Computed values

* monoclinic Li$_3$Y$_2$AlS$_6$ (C2/m): r2SCAN mean Li Bader volume 3.9 Å³, mean Y Bader volume 14.0 Å³, mean Al Bader volume 5.0 Å³, mean S Bader volume 30.7 Å³